LaHTeSe (Pm) was studied in HSE06+D3, where its mean distance from the La site to its first shell of neighbours equals 3.201 Å.